Calculated properties

TbCo2Ni3 (space group Cmmm), -1% biaxial strain in the (100) plane by DFT-PBEsol -> maximum first-shell bond length around terbium 3.088 Å, lattice strain perpendicular to the (100) planes 0.911 %